Compound, Space group, measured, Method, Result
Co2SSe, P4mm, -, rev-vdW-DF2, mass density 5.811 g/cm³; mean distance to the closest neighbouring atom 2.203 Å; unit-cell edge length a 3.603 Å; c 5.039 Å; average of the 8 shortest interatomic distances from the Co site 2.394 Å
NaCl-type strontia, -, "density 4.9 g/cm³, a = 5.156 Å (cubic)", r2SCAN, mass density 5.010 g/cm³; mean distance to the closest neighbouring atom 2.580 Å; unit-cell edge length a 5.160 Å; average of the 6 shortest interatomic distances from the Sr site 2.580 Å
PtSb, F-43m, -, r2SCAN, mass density 9.988 g/cm³; mean distance to the closest neighbouring atom 2.577 Å; unit-cell edge length a 5.951 Å; smallest separation between any platinum atom and another atom 2.577 Å
BiPb2NbO6, Pmm2, -, PBE, mass density 7.612 g/cm³; mean distance to the closest neighbouring atom 2.093 Å; unit-cell edge length a 3.955 Å; lattice parameter b 8.047 Å; c 5.568 Å; average of the 5 shortest interatomic distances from the Bi site 2.305 Å
HfNbN2, Imma, -, r2SCAN, mass density 11.17 g/cm³; mean distance to the closest neighbouring atom 2.215 Å; unit-cell edge length a 6.316 Å; lattice parameter b 8.924 Å; c 6.317 Å; average of the 6 shortest interatomic distances from the Hf site 2.217 Å
TaMoSe2Te2, P-6m2, -, PBE+D3(BJ), mass density 8.564 g/cm³; mean distance to the closest neighbouring atom 2.665 Å; unit-cell edge length a 3.402 Å; c 13.35 Å; average of the 6 shortest interatomic distances from the Ta site 2.777 Å
CuAu-ordered Ga2PAs, -, -, PBE, mass density 4.580 g/cm³; mean distance to the closest neighbouring atom 2.421 Å; unit-cell edge length a 3.976 Å; c 5.628 Å; average of the 4 shortest interatomic distances from the Ga site 2.436 Å
cubic cesium manganese trifluoride, -, "a = 4.328 Å (3C perovskite, X-ray diffraction)", PBEsol, mass density 5.166 g/cm³; mean distance to the closest neighbouring atom 2.320 Å; unit-cell edge length a 4.285 Å; average of the 12 shortest interatomic distances from the Cs site 3.030 Å
InAlN2, P-4m2, -, PBEsol, mass density 5.520 g/cm³; mean distance to the closest neighbouring atom 1.975 Å; unit-cell edge length a 3.296 Å; c 4.703 Å; average of the 4 shortest interatomic distances from the N site 2.030 Å
GaAlNAs, P3m1, -, PBEsol, mass density 4.799 g/cm³; mean distance to the closest neighbouring atom 2.084 Å; unit-cell edge length a 3.520 Å; c 5.985 Å; average of the 4 shortest interatomic distances from the As site 2.363 Å
Ag5FCl4, I4/mmm, -, PBEsol, mass density 5.696 g/cm³; mean distance to the closest neighbouring atom 2.510 Å; unit-cell edge length a 8.863 Å; c 5.197 Å; average of the 5 shortest interatomic distances from the Cl site 2.650 Å
Hf2GeO6, Immm, -, PBE, mass density 9.273 g/cm³; mean distance to the closest neighbouring atom 2.138 Å; unit-cell edge length a 3.521 Å; lattice parameter b 5.012 Å; c 10.67 Å; average of the 8 shortest interatomic distances from the Ge site 2.128 Å